First-principles data

Q: What does PBEsol give for trigonal In3AlN3P (P3m1) (remark: without LO-TO splitting)?
A: The highest zone-center phonon is 681 cm-1.

Q: What does r2SCAN give for tetragonal CaMgGe (P4/nmm) (remark: without LO-TO splitting)?
A: The highest zone-center phonon is 294 cm-1.

Task: estimate the PBEsol result for rhombohedral YZnPO (R-3m) (remark: without LO-TO splitting).
Answer: highest zone-center phonon 459 cm-1

Task: estimate the PET-MAD-S 1.6 (machine-learned potential) result for tetragonal RbAgPo (P4/nmm) (remark: without LO-TO splitting).
Answer: highest zone-center phonon 96 cm-1